HISS gives SrRh2Sn2 (#139) an electronic DOS in a window of about ±0.2 eV centered on the Fermi energy of 0.248 states/eV per atom.